Calculated properties

GaO (space group Imm2)
functional: DFT-HSE06
theoretical band gap: 2.93 eV